Ca<sub>2</sub>SF<sub>2</sub> (No. 164) by GGA-PBEsol -> lowest zone-centre optic mode frequency (negative when imaginary) 155.4 1/cm, ⟨ε<sub>∞</sub>⟩ 3.450, long-wavelength refractive index n<sub>∞</sub> averaged over polarisation directions 1.857, refractive index difference n<sub>e</sub> − n<sub>o</sub> -0.100